Computed values

fluorite-type PtAl2 (Fm-3m) | HSE06 (remark: doubtful) | density of states within about 0.4 eV of the Fermi level 0.336 states/eV per atom
lithium orthoniobate (I4/mmm), +0.75% biaxial strain in the (110) plane | HSE06 | calculated band gap 2.7 eV
La₂PdAgGe₂ (P-6m2) | r2SCAN | volume 24 Å³ per atom
TaPt (P4/nmm) | mBEEF | energy of formation -0.7 eV per atom
Al3Sn (Pm-3m) | HSE12 | calculated band gap 0.0 eV
Au5Sn (R32) | AM05 | energy of formation -0.1 eV per atom [experiment: formation enthalpy -34.8 kJ/mol, or -0.0601 eV/atom (ζ′, hcp)]
K₂Li₂SnSe₄ (C2/m) | HSE12 | calculated band gap 1.5 eV
MgAs₂O₆ (P-31m) | HSE06 | energy of formation -1.7 eV per atom